When TiAu4 (I4/m) is calculated with PBEsol, the volume per atom is 16.5 Å3/atom.
We ran r2SCAN on Sc4Pt3 (R-3m) and found that its volume per atom is 19.5 Å3/atom.